Simulation summary

Within PET-OMAD-S (machine-learned potential), rhombohedral In2Ga2PAs3 [R3m, #160] is found to have a V/N of 24.8 Å³ per atom.